{"compound": "Ag1 Cu1 Ga6 Sc4", "space_group": "Fmm2, #42", "method": "PBEsol", "remark": "doubtful: the cell and its end members may not have kept one structure", "mixing energy relative to Sc2CuGa3 and Sc2AgGa3 in the Pmm2 structure [meV per atom]": 3.698}